First-principles data

PBEsol gives randomly located silicon vacancy defects (V_Si) in ruthenium monosilicide in Pm$\bar{3}$m, cubic (Si-site fraction 6%, overall site fraction 2.8/100) a typical nearest-neighbor distance d(Si–Si) of 2.88 Å, a typical distance d(Si–Ru) to the closest Ru atom of 2.46 Å and a typical nearest-neighbor distance d(Ru–Ru) of 2.88 Å.
PBEsol gives randomly placed Mo atoms on Si sites in Mo3Si in Pm-3n (12.0 per 100 lattice sites, or 48% of the Si sites) a typical nearest-neighbor distance d(Si–Si) of 4.23 Å, a typical distance d(Si–Mo) to the closest Mo atom of 2.71 Å and a typical nearest-neighbor distance d(Mo–Mo) of 2.45 Å.
PBEsol predicts that a-W$_5$Si$_3$ (structure obtained by quenching the liquid) (remark: a learned potential made the glass) has a typical Si–Si NN distance of 2.54 Å, a typical interatomic distance from silicon to the closest tungsten of 2.48 Å and a typical W–W NN distance of 2.66 Å.